DFT results

Na2NiPd2 (C2/m) was studied in HISS (remark: doubtful), where its mixing energy relative to Na₂Pd₃ and Na₂Ni₃ in the Immm structure equals -133.2 meV atom⁻¹.